Ba3SrSn4O12 [P-42m] / GGA-PBE / m$_e$*: 0.26 m_0